Simulation summary

Task: estimate the r2SCAN result for TiCr2H6 (space group Immm) (no spin).
Answer: K0 183 GPa